First-principles data

TM gives a neutral aluminum-on-zinc antisite defect in AlBa4Zn [P4/mmm] (24-atom supercell) a DOS within ~0.4 eV of EF of 0.965 states/eV per atom.
rev-vdW-DF2 predicts that a neutral vacancy on the yttrium sublattice (next to 2 Pd and 2 Se) in Pd2Se2Y7 [Imm2] (33-atom supercell) has a DOS within ~0.4 eV of EF of 0.915 states/eV per atom.
r2SCAN+D3(BJ)-ATM gives a boron dopant on a copper site in T′-CuLa2O4 (1 out of 5) a DOS within ~0.4 eV of EF of 0.090 states/eV per atom.
GGA-PBEsol gives a neutral Pd-on-Si antisite in Pd4Ni2Ge2Si [Amm2] (36-atom cell) a DOS within ~0.4 eV of EF of 0.456 states/eV per atom.
GGA-PBEsol gives a neutral cobalt-on-germanium antisite defect in Co3GeY2 [P63/mmc] (36-atom supercell) a DOS within ~0.4 eV of EF of 1.161 states/eV per atom, a spin polarisation in the vicinity of the Fermi level of -19.67 %, a net spin magnetic moment per cell of 5.363 μB and a highest spin moment of any atom of 1.329 μB.
HSE03 gives Au2Cu5Pd4 [C2/m] a DOS within ~0.4 eV of EF of 0.258 states/eV per atom.
GGA-PBEsol gives L21 AlCu2Ti a DOS within ~0.4 eV of EF of 0.446 states/eV per atom.
MS-PBEl predicts that Ca3Ag2Al9 [C2/m] has a DOS within ~0.4 eV of EF of 0.240 states/eV per atom.
WC predicts that TaW2MoP4 [P3m1] has a DOS within ~0.4 eV of EF of 0.411 states/eV per atom.
vdW-DF-cx predicts that a copper dopant on a silver site in Ag2Al5Sr [Immm] (1 out of 8) has a DOS within ~0.4 eV of EF of 0.295 states/eV per atom.
HSE gives Nb substituting for Ti (site 1 of 5) in Ti5Ta3N4 [P4mm] (1 in 20) a DOS within ~0.4 eV of EF of 0.433 states/eV per atom.
r²SCAN gives an iron dopant on a chromium site in Cr2TaW [Fm-3m] (1 out of 16) a DOS within ~0.4 eV of EF of 0.578 states/eV per atom.